Simulation summary

An O atom (bonded to 2 In, 1 Ga and 1 Zn; 2.97 Å from the defect) at an O vacancy holding one H (charge -1; as H on metal; the missing O was bonded to 3 In; nearest metals In at 1.9 Å, In at 2.0 Å, In at 2.2 Å, Zn at 3.0 Å and In at 3.1 Å) in amorphous InGaZnO4 was studied in LAK on r2SCAN geometries (remark: such values missed their lab check; a learned potential made the glass; it may ionize in a larger cell; metals trap two of the electrons, and in HSE06 such forms are almost never as stable as charge +1), where its ¹⁷O QCC (C_Q) equals 2.68 MHz. Within r2SCAN, an O atom (bonded to 2 In, 1 Ga and 1 Zn at 2.00 to 2.18 Å) in amorphous In-Ga-Zn oxide (In:Ga:Zn = 2:1:2) (defect-free, quenched sample 4) (remark: such values missed their lab check; a learned potential made the glass) is found to have a ¹⁷O QCC (C_Q) of 2.80 MHz and an electric field gradient asymmetry parameter of 0.52. Within r2SCAN, an O atom (bonded to 2 In, 1 Ga and 1 Zn at 2.04 to 2.22 Å) in amorphous mixed oxide of indium, gallium and zinc in the atomic proportions 4:1:1 (quenched, defect-free, sample ID 4) (remark: such values missed their lab check; a learned potential made the glass) is found to have a ¹⁷O QCC (C_Q) of 3.13 MHz and an electric field gradient asymmetry parameter of 0.45. An O atom (bonded to 2 In, 1 Ga and 1 Zn; 2.83 Å from the defect) at an O vacancy (charge 0; the missing O was bonded to 1 In, 1 Ga and 1 Zn; nearest metals Ga at 1.4 Å, In at 1.8 Å, Zn at 2.4 Å, Zn at 3.2 Å and Zn at 3.3 Å) in amorphous In-Ga-Zn oxide (In:Ga:Zn = 1:1:2) was studied in LAK on r2SCAN geometries (remark: such values missed their lab check; a learned potential made the glass), where its ¹⁷O QCC (C_Q) equals 1.23 MHz. An O atom (bonded to 2 In, 1 Ga and 1 Zn; 3.27 Å from the defect) at an O vacancy holding one H (charge +1; as H on metal; the missing O was bonded to 4 In; nearest metals In at 1.9 Å, In at 2.3 Å, In at 2.3 Å, In at 2.4 Å and In at 3.8 Å) in amorphous mixed oxide of indium, gallium and zinc in the atomic proportions 5:1:6 was studied in r2SCAN (remark: such values missed their lab check; a learned potential made the glass; the sign means little, as η is near 1), where its ¹⁷O QCC (C_Q) equals 2.49 MHz and its electric field gradient asymmetry parameter equals 0.91. Within r2SCAN, an O atom (bonded to 1 Ga and 2 Zn; 3.73 Å from the defect) at interstitial H (charge +1; as a hydroxyl; nearest metals Zn at 2.3 Å, Ga at 2.4 Å, Zn at 2.6 Å, Zn at 2.8 Å and Ga at 3.1 Å) in a-Ga-Zn-O (cation ratio Ga:Zn = 2:1) (remark: such values missed their lab check; a learned potential made the glass) is found to have a ¹⁷O QCC (C_Q) of 5.10 MHz and an electric field gradient asymmetry parameter of 0.64. An O atom (bonded to 2 In and 1 Zn; 3.42 Å from the defect) at an O vacancy holding one H (charge -1; as H on metal; the missing O was bonded to 4 In; nearest metals In at 1.9 Å, In at 2.1 Å, In at 2.3 Å, In at 2.6 Å and Zn at 3.1 Å) in a-In-Zn-O (cation ratio In:Zn = 1:1) was studied in r2SCAN (remark: such values missed their lab check; a learned potential made the glass; it may ionize in a larger cell; metals trap two of the electrons, and in HSE06 such forms are almost never as stable as charge +1), where its ¹⁷O QCC (C_Q) equals 3.03 MHz and its electric field gradient asymmetry parameter equals 0.14. An O atom (bonded to 1 Ga and 3 Zn; 3.50 Å from the defect) at an O vacancy (charge +2; the missing O was bonded to 1 Ga and 3 Zn; nearest metals Zn at 2.0 Å, Zn at 2.3 Å, Zn at 2.5 Å, Ga at 3.2 Å and Ga at 3.2 Å) in a-Ga-Zn-O (cation ratio Ga:Zn = 1:1) was studied in HSE06 on r2SCAN geometries (remark: such values missed their lab check; a learned potential made the glass; includes a lasting rearrangement of the glass; the sign means little, as η is near 1), where its ¹⁷O QCC (C_Q) equals 1.23 MHz. Within r2SCAN, an O atom (bonded to 1 In, 1 Ga and 1 Zn; 3.01 Å from the defect) at an O vacancy holding one H (charge -1; as H on metal; the missing O was bonded to 1 In, 1 Ga and 1 Zn; nearest metals Zn at 1.9 Å, In at 2.2 Å, Ga at 2.4 Å, Ga at 3.0 Å and Ga at 3.4 Å) in amorphous mixed oxide of indium, gallium and zinc in the atomic proportions 2:1:1 (remark: such values missed their lab check; a learned potential made the glass; metals trap two of the electrons, and in HSE06 such forms are almost never as stable as charge +1; includes a lasting rearrangement of the glass) is found to have a ¹⁷O QCC (C_Q) of 4.01 MHz and an electric field gradient asymmetry parameter of 0.20. Within r2SCAN, an O atom (bonded to 3 In and 1 Ga; to 2 In and 1 Ga without the defect; 3.36 Å from the defect) at an O vacancy holding two H (charge +2; as one H on metal and a hydroxyl; the missing O was bonded to 2 In and 1 Ga; nearest metals Ga at 1.9 Å, In at 2.3 Å, In at 2.3 Å, Ga at 3.6 Å and In at 3.7 Å) in a-In-Ga-O (cation ratio In:Ga = 1:1) (remark: such values missed their lab check; a learned potential made the glass) is found to have a ¹⁷O QCC (C_Q) of -1.85 MHz and an electric field gradient asymmetry parameter of 0.48. An O atom (neighbours In at 2.02 Å (which has 6 O), In at 2.04 Å (5 O), In at 2.18 Å (6 O); 3.59 Å from the defect) at interstitial H (charge -1; as H on metal; nearest metals In at 1.8 Å, In at 2.2 Å, In at 2.8 Å, In at 3.4 Å and In at 3.5 Å) in a-In<sub>2</sub>O<sub>3</sub> was studied in HSE06 on r2SCAN geometries (remark: such values missed their lab check; a learned potential made the glass; usually not the lowest form at this charge), where its ¹⁷O QCC (C_Q) equals 4.22 MHz and its electric field gradient asymmetry parameter equals 0.50. An O atom (bonded to 3 In and 1 Ga; 3.90 Å from the defect) at interstitial H (charge +1; as a hydroxyl; nearest metals Ga at 2.3 Å, In at 2.5 Å, In at 2.5 Å, Ga at 2.7 Å and Ga at 2.9 Å) in a-In-Ga-O (cation ratio In:Ga = 1:2) was studied in r2SCAN (remark: such values missed their lab check; a learned potential made the glass), where its ¹⁷O QCC (C_Q) equals -3.15 MHz and its electric field gradient asymmetry parameter equals 0.74. An O atom (bonded to 1 In and 3 Zn at 1.90 to 2.15 Å) in amorphous In-Ga-Zn oxide (In:Ga:Zn = 1:3:6) (defect-free, quenched sample 4) was studied in LAK on r2SCAN geometries (remark: such values missed their lab check; a learned potential made the glass), where its ¹⁷O QCC (C_Q) equals -2.94 MHz. An O atom (bonded to 3 Ga at 1.86 to 1.95 Å) (the 2nd highest in coupling of 3 such) in a-Ga<sub>2</sub>O<sub>3</sub> (quenched, defect-free, sample ID 1) was studied in r2SCAN with semicore states (remark: such values missed their lab check; a learned potential made the glass), where its ¹⁷O QCC (C_Q) equals 5.84 MHz. Within r2SCAN, an O atom (bonded to 2 In and 2 Zn at 1.96 to 2.21 Å) in amorphous mixed oxide of indium, gallium and zinc in the atomic proportions 3:1:2 (quenched, defect-free, sample ID 1) (remark: such values missed their lab check; a learned potential made the glass; the sign means little, as η is near 1) is found to have a ¹⁷O QCC (C_Q) of 2.29 MHz and an electric field gradient asymmetry parameter of 0.98. Within r2SCAN, an O atom (bonded to 2 In and 2 Zn; 3.88 Å from the defect) at interstitial H (charge -1; as a hydroxyl; nearest metals Ga at 2.3 Å, In at 2.5 Å, Ga at 2.6 Å, In at 2.8 Å and Ga at 2.9 Å) in amorphous mixed oxide of indium, gallium and zinc in the atomic proportions 1:2:1 (remark: such values missed their lab check; a learned potential made the glass; it may ionize in a larger cell; metals trap two of the electrons, and in HSE06 such forms are almost never as stable as charge +1; includes a lasting rearrangement of the glass) is found to have a ¹⁷O QCC (C_Q) of 1.68 MHz and an electric field gradient asymmetry parameter of 0.85. Within HSE06 on r2SCAN geometries, an O atom (bonded to 3 Zn; to 1 In and 3 Zn without the defect; 2.88 Å from the defect) at interstitial H (charge -1; as a hydroxyl; nearest metals In at 2.3 Å, Zn at 2.4 Å, Zn at 2.5 Å, Zn at 2.5 Å and Zn at 2.6 Å) in amorphous In-Zn oxide (In:Zn = 1:5) (remark: such values missed their lab check; a learned potential made the glass; metals trap two of the electrons, and in HSE06 such forms are almost never as stable as charge +1) is found to have a ¹⁷O QCC (C_Q) of 3.04 MHz. Within LAK on r2SCAN geometries, an O atom (bonded to 3 In and 1 Ga; 2.80 Å from the defect) at an O vacancy (charge +2; the missing O was bonded to 2 In, 1 Ga and 1 Zn; nearest metals Zn at 1.9 Å, In at 2.3 Å, In at 2.5 Å, Ga at 2.5 Å and Ga at 3.6 Å) in amorphous mixed oxide of indium, gallium and zinc in the atomic proportions 10:1:1 (remark: such values missed their lab check; a learned potential made the glass) is found to have a ¹⁷O QCC (C_Q) of 3.51 MHz. An O atom (bonded to 4 In at 2.06 to 2.34 Å) in amorphous In-Ga-Zn oxide (In:Ga:Zn = 2:2:1) (defect-free, quenched sample 4) was studied in r2SCAN with semicore states (remark: such values missed their lab check; a learned potential made the glass), where its ¹⁷O QCC (C_Q) equals -2.23 MHz. Within HSE06 on r2SCAN geometries, an O atom (bonded to 1 In, 2 Ga and 1 Zn; to 1 In, 1 Ga and 1 Zn without the defect; 3.65 Å from the defect) at an O vacancy (charge +2; the missing O was bonded to 3 Ga; nearest metals Ga at 1.7 Å, Ga at 1.9 Å, Zn at 3.1 Å, Zn at 3.3 Å and Ga at 3.4 Å) in amorphous mixed oxide of indium, gallium and zinc in the atomic proportions 1:3:2 (remark: such values missed their lab check; a learned potential made the glass; includes a lasting rearrangement of the glass) is found to have a ¹⁷O QCC (C_Q) of 4.50 MHz. An O atom (bonded to 3 Ga and 1 Zn at 1.83 to 2.24 Å) in a-Ga-Zn-O (cation ratio Ga:Zn = 5:1) (quenched, defect-free, sample ID 1) was studied in r2SCAN (remark: such values missed their lab check; a learned potential made the glass; the sign means little, as η is near 1), where its ¹⁷O QCC (C_Q) equals 4.03 MHz and its electric field gradient asymmetry parameter equals 0.99. Within LAK on r2SCAN geometries, an O atom (bonded to 1 In, 1 Ga and 1 Zn at 1.80 to 2.16 Å) in amorphous mixed oxide of indium, gallium and zinc in the atomic proportions 2:3:1 (quenched, defect-free, sample ID 1) (remark: such values missed their lab check; a learned potential made the glass) is found to have a ¹⁷O QCC (C_Q) of 3.97 MHz. Within LAK on r2SCAN geometries, an O atom (bonded to 1 Ga and 2 Zn; 3.70 Å from the defect) at an O vacancy holding one H (charge -1; as H on metal; the missing O was bonded to 2 Ga and 1 Zn; nearest metals Zn at 1.6 Å, Ga at 1.8 Å, Zn at 3.0 Å, Ga at 3.2 Å and Zn at 3.3 Å) in a-Ga-Zn-O (cation ratio Ga:Zn = 1:2) (remark: such values missed their lab check; a learned potential made the glass; metals trap two of the electrons, and in HSE06 such forms are almost never as stable as charge +1) is found to have a ¹⁷O QCC (C_Q) of 4.72 MHz. An O atom (bonded to 3 In and 1 Zn; 2.83 Å from the defect) at interstitial H (charge -1; as a hydroxyl; nearest metals Zn at 2.4 Å, In at 2.6 Å, In at 2.6 Å, In at 3.0 Å and In at 3.0 Å) in amorphous mixed oxide of indium, gallium and zinc in the atomic proportions 4:2:3 was studied in HSE06 on r2SCAN geometries (remark: such values missed their lab check; a learned potential made the glass; it may ionize in a larger cell; metals trap two of the electrons, and in HSE06 such forms are almost never as stable as charge +1; includes a lasting rearrangement of the glass), where its ¹⁷O QCC (C_Q) equals -4.87 MHz.